{"compound": "aluminum interstitial in amorphous MgSiO3", "system": "midgap Fermi level", "method": "DD-PBE0 on r2SCAN geometries", "remark": "not checked against measurements; a learned potential made the glass", "energetically favored charge state [e]": 3}
{"compound": "Si(001)-2×1 with all other surface sites capped by H", "system": "band of the Ge-H stretch of GeH bonded to Ge and two Si (one mode per cell) at the reacting site after the step SbH3(g) → SbH2* + H* (at the two atoms of one dimer (bare Ge and bare Ge)), A_cell = 2.4 nm²", "method": "DFT (PBEsol)", "remark": "the product may have lower forms", "bond length averaged over the stretching bonds [Å]": 1.548}